Simulation summary

Al3Mn/a-HfO2 by DFT-r2SCAN (remark: a learned potential made the glass; this method failed a lab check: effective work function on HfO₂) -> effective work function 3.391 eV